Computed values

a rearranged form of fluorinated α-Al2O3(1-102), with terminal F and bridging F, after adsorbing 3.3 HF per nm² (1.22 nm² surface cell) was studied in r²SCAN+rVV10 (remark: a rebuilt layer, which a real surface needn't reach; from a provisional projection), where its initial-state average ICOHP of the back bonds to Al left unbroken, for surface F that gains 1 added H neighbors equals -4.70 eV and its mean ICOHP per intact F–Al back bond in the modified surface, surface F carrying 1 added H equals -5.69 eV.